## amorphous indium zinc oxide with an atomic In:Zn ratio of 2:1, In atom (bonded to 5 O; to 6 O without the defect; 2.23 Å from the defect) at an O vacancy (charge +2; the missing O was bonded to 3 In; nearest metals In at 1.9 Å, In at 2.2 Å, In at 2.5 Å, In at 3.0 Å and In at 3.2 Å)
DFT-r2SCAN results
remark: not checked against measurements; a learned potential made the glass; without the cell's charged background, about 0.2 eV higher per unit of positive charge; with the core hole its sign may differ
In 1s BE shift (initial state only) vs. mean In BE of the defect-free film: 0.20 eV
initial-state contribution to the In 1s binding energy shift, referenced to the same atom with no defect present: 0.29 eV